Calculated properties

We ran RPBE on Al substitution for Si at the Si-terminated NiSi2(111) ∥ N-terminated TiN(111) CSL interface (area per solute 0.88 nm², supercell with 7:12 surface cells, rotation angle 10.9°, in-plane strains in TiN of -2.8% and -2.8%) (remark: the same calculation in r2SCAN missed its lab check; an idealized interface, with no sites tried inside the TiN; the conductor would break within itself first; the fracture surfaces are metastable) and found that its ΔW_sep per solute atom (Rice-Wang), solute on the TiN fracture surface, negative for embrittlement is 0.00 eV.